DFT results

[optB88-vdW//r2SCAN+rVV10] TiN(100) (clean surface), reaction [C4H3S]* + Ru(tmm)(CO)3 → [C4H3S]Ru(tmm)(CO)2* + CO (Ru(tmm)(CO)3 = tricarbonyl(trimethylenemethane)ruthenium) at a full inhibitor layer of thiophene (bound by thiophene → C4H3S* + ½ H2; 3.9 per nm²), less one molecule per cell,, 1.78 nm² surface unit cell (remark: not checked against measurements; an unconfirmed saddle): ETS − E(separated reactants) = 0.70 eV, activation energy Ea referenced to the adsorbed state = 2.01 eV
[r2SCAN + Boltzmann transport] fcc Rh(111) with one adsorbed Ta atom per cell, 100 Å² surface cell (remark: this method missed its lab check): fraction of drift momentum lost in surface scattering, 1 - p (0 if specular) = 0.808, thickness-normalized surface resistivity contribution, Δρ·t per surface, thick film = 4.19 μΩ cm nm, effective diffuse-scattering area per defect = 17.5 Å², defect-induced increase in the resistivity-thickness product, scaled to a defect density of 1 nm⁻² = 0.91 μΩ cm nm